Simulation summary

With DFT-r2SCAN, we obtain for NaY11C6 in P3m1 a heat of formation of -0.4 eV per atom.